First-principles data

We ran r2SCAN on orthorhombic La2RhIr [Amm2] and found that its avg. Im ε_inter for λ from 800 to 2500 nm is 40.